First-principles data

formula, space group, theory, calculated smallest direct gap [eV]
HgIn4As4Se, R3m, HSE06, 0.275